Simulation summary

According to DFT (PBEsol), a freestanding sheet of NaNbCl₆ (in-plane εxx = εyy = +3%) (remark: doubtful) has an out-of-plane distance between the outermost atoms of 9.153 Å, a minimum first-shell distance around Na of 2.833 Å and a maximum first-shell bond length around sodium of 3.002 Å.